{"formula": "wurtzite aluminium antimonide", "xc": "DFT-PBEsol", "volumetric mass density [g/cc]": 4.235, "mean nearest-neighbour (NN) spacing [Å]": 2.663, "lattice constant a [Å]": 4.341, "length of lattice vector c [Å]": 7.147, "average distance from the Sb site to its 4 nearest neighbors [Å]": 2.666, "expt.": "AlSb (F-43m): density = 4.26 g/cm³ (300 K)"}
{"formula": "Sr2TiGeO6", "sg": "Fm-3m", "xc": "vdW-DF2", "remark": "doubtful", "hole conductivity effective mass (directional harmonic mean) [m_0]": 1.127}
{"formula": "chalcopyrite AgInSe2", "sg": "I-42d", "xc": "DFT-PBEsol", "lattice constant a [Å]": 6.064, "length of lattice vector c [Å]": 11.89, "volumetric mass density [g/cc]": 5.784, "mean nearest-neighbour (NN) spacing [Å]": 2.608, "shortest interatomic distance involving Ag [Å]": 2.607, "expt.": "a = 6.102, c = 11.69 Å (chalcopyrite, 298 K), density = 5.81 g/cm³ (chalcopyrite, X-ray)"}
{"formula": "indium(II) selenide (InSe)", "case": "ultrathin sheet", "xc": "DFT-r2SCAN", "electron affinity χ [eV]": 4.24}